DFT results

Calculations on RuSi (space group Cmcm) with optB88-vdW yield a volume per atom of 15.0 Å^3/atom.
Calculations on BaNi<sub>3</sub>Ag<sub>2</sub> (space group P6/mmm) (at the lattice parameters of BaPt<sub>3</sub>Ag<sub>2</sub>) with DFT (PBEsol) yield a density of states within about 0.2 eV of the Fermi energy of 1.147 states/eV per atom and a maximum spin magnetic moment on a single atom of 0.000 μB.
With SevenNet-0 (machine-learned potential), we obtain for Ag<sub>4</sub>HClBr<sub>2</sub> (space group P2/m) a volume per atom of 20.8 Å^3/atom.
With TASK, we obtain for Ba<sub>2</sub>AlBiO<sub>6</sub> (space group Fm-3m) an effective mass of electrons of 0.21 m_0.